We ran VASP (r²SCAN) with the Fermi model on 20 nm Si with [P] = 7.5×10²⁰ cm⁻³ on a background of [B] = 1×10¹⁸ cm⁻³ (anneal: 1250 °C, 0.0054 s, interstitial multiplier 0.5) and found that its junction shift due to drive-in is 13.3 nm, its sheet resistance Rsq is 195 Ω/sq, its junction abruptness is 1.18 nm/decade and its surface active concentration C_act is 31.6 10¹⁹ cm⁻³.
We ran VASP (r²SCAN) with the Fermi model on 60 nm of Si with 5.3×10²⁰ cm⁻³ P on 1×10¹⁸ cm⁻³ In, after 0.001 s at 1215 °C and found that its junction shift due to drive-in is 5.51 nm, its sheet resistance Rsq is 86.1 Ω/sq, its junction abruptness is 0.613 nm/decade and its surface active concentration C_act is 29.9 10¹⁹ cm⁻³.
We ran VASP (r²SCAN) with the Fermi model on 35 nm of Si with 2×10²⁰ cm⁻³ As on 1×10¹⁸ cm⁻³ B, after 3 s at 1000 °C and found that its junction shift due to drive-in is 6.30 nm, its sheet resistance Rsq is 318 Ω/sq, its junction abruptness is 0.899 nm/decade and its surface active concentration C_act is 8.14 10¹⁹ cm⁻³.
When 20 nm of Si with 1×10²¹ cm⁻³ As on 1×10¹⁸ cm⁻³ In, after 8 s at 950 °C with 3 times the interstitials is calculated with VASP (r²SCAN) with the Fermi model, the junction shift due to drive-in is 5.69 nm, the sheet resistance Rsq is 542 Ω/sq, the junction abruptness is 0.871 nm/decade and the surface active concentration C_act is 7.79 10¹⁹ cm⁻³.